Simulation summary

Q: What does PET-OMat-S (machine-learned potential) give for hcp Ag ((0001) plane strained biaxially by +1.5%, remaining dimensions unchanged)?
A: The energy difference ΔE with respect to the unstrained lattice is 4.740 meV per atom and the direction-averaged in-plane stress σip (positive for tension) is 2.643 GPa.

Task: estimate the PBEsol result for Al2 O5 Sn1 (space group #63) (biaxially strained by +1.6% in the (001) plane).
Answer: energy difference ΔE with respect to the unstrained lattice 4.942 meV per atom and direction-averaged in-plane stress σip (positive for tension) 4.528 GPa

Task: estimate the PET-OMAD-S (machine-learned potential) result for Ba2TiSnO6 (space group Pmm2) (+1.6% uniaxial strain along [001]).
Answer: energy difference ΔE with respect to the unstrained lattice 1.624 meV per atom and uniaxial stress σ (positive in tension) 2.371 GPa

Q: What does PET-OMat-S (machine-learned potential) give for V3Pb (space group P63/mmc) (-1% biaxial strain in the (0001) plane)?
A: The energy difference ΔE with respect to the unstrained lattice is 1.982 meV per atom and the direction-averaged in-plane stress σip (positive for tension) is -1.965 GPa.

Q: What does PBEsol give for CuTaS3 (space group Pnma) (-1% biaxial strain in the (001) plane)?
A: The energy difference ΔE with respect to the unstrained lattice is 1.627 meV per atom and the direction-averaged in-plane stress σip (positive for tension) is -1.275 GPa.

Task: estimate the PBE result for willemite-II Si3N4 (space group #220) (biaxially strained by +0.5% in the (111) plane).
Answer: energy difference ΔE with respect to the unstrained lattice 0.842 meV per atom and direction-averaged in-plane stress σip (positive for tension) 2.937 GPa

Q: What does GFN1-xTB (tight binding) give for Ge7 Sn1 (space group #156) (biaxially strained by -3% in the (0001) plane)?
A: The energy difference ΔE with respect to the unstrained lattice is 17.62 meV per atom and the direction-averaged in-plane stress σip (positive for tension) is -3.808 GPa.

Task: estimate the GFN1-xTB (tight binding) result for Ge1 Si3 Sn2 (space group #44) (biaxially strained by +1% in the (001) plane).
Answer: energy difference ΔE with respect to the unstrained lattice 1.229 meV per atom and direction-averaged in-plane stress σip (positive for tension) 0.848 GPa

Task: estimate the PBE result for cotunnite-type CaH2 (space group #62) (biaxially strained by -0.8% in the (010) plane).
Answer: energy difference ΔE with respect to the unstrained lattice 0.486 meV per atom and direction-averaged in-plane stress σip (positive for tension) -0.819 GPa

Task: estimate the r²SCAN result for cubic BaTiO3 (space group Pm-3m) (-2.4% uniaxial strain along [110]).
Answer: energy difference ΔE with respect to the unstrained lattice 7.199 meV per atom and uniaxial stress σ (positive in tension) -7.638 GPa

Q: What does PBE give for N4 Nb1 Ti3 (space group #123) (uniaxially strained by +2.4% along [110]) (remark: doubtful)?
A: The energy difference ΔE with respect to the unstrained lattice is 8.911 meV per atom.

Q: What does GFN1-xTB (tight binding) give for Al1 Ga2 P3 (space group #119) (biaxially strained by -1.5% in the (001) plane)?
A: The energy difference ΔE with respect to the unstrained lattice is 3.376 meV per atom and the direction-averaged in-plane stress σip (positive for tension) is -1.667 GPa.

Q: What does SevenNet-0 (machine-learned potential) give for Cd1 Mg4 O6 Zn1 (space group #164) (uniaxial [11-20] strain of +2%, laterally clamped)?
A: The energy difference ΔE with respect to the unstrained lattice is 3.217 meV per atom and the uniaxial stress σ (positive in tension) is 4.912 GPa.

Q: What does SevenNet-l3i5+D3(BJ) (machine-learned potential) give for rhombohedral As (uniaxial [1-100] strain of +2.4%, laterally clamped)?
A: The energy difference ΔE with respect to the unstrained lattice is 4.108 meV per atom and the uniaxial stress σ (positive in tension) is 2.531 GPa.

Task: estimate the PBE result for Ge1 N4 Si2 (space group #160) (uniaxially strained by +2.4% along [1-100]) (remark: doubtful).
Answer: energy difference ΔE with respect to the unstrained lattice 7.791 meV per atom

Task: estimate the PBE result for Cd1 Mg1 Te2 (space group #115) (uniaxially strained by -1.2% along [001]) (remark: doubtful: it includes the strain energy of another functional's geometry).
Answer: energy difference ΔE with respect to the unstrained lattice 1.173 meV per atom